{"compound": "ZrO2 in space group Pca2₁ (No. 29)", "system": "(011) film at +2% biaxial strain", "method": "r²SCAN+rVV10", "average effective coordination number of Zr": 6.6, "mean bond distance of Zr to its bonded neighbours [angstrom]": 2.154, "average effective coordination number of O": 3.3, "mean bond distance of O to its bonded neighbours [angstrom]": 2.154}